Simulation summary

DFT-r2SCAN gives Ti<sub>2</sub>W<sub>5</sub> (space group C2/m, monoclinic) a formation energy per atom of 0.0 eV atom⁻¹. mBEEF predicts that VClBr<sub>3</sub> (space group Pmn2<sub>1</sub>, orthorhombic) (at 2 GPa) has a DOS within ~0.2 eV of E<sub>F</sub> of 0.837 states/eV per atom, a spin polarization around the Fermi energy of 100 % and a maximum atom-resolved spin moment of 1.271 μB.